Calculated properties

GGA-PBEsol run on α-cristobalite SiO2(101) with 4.9 single silanols per nm², band of the O-H stretch of hydrogen-bonded OH bonded to Si (one mode per cell) at the reacting site after the step O-H* + HfCp2Cl2 → O-Hf(C5H5)2Cl* + HCl, 1.6 nm² cell (remark: not checked against measurements; the product may have lower forms; rough, from few k-points) finished: in-plane IR intensity per cell (x + y) = 910 km/mol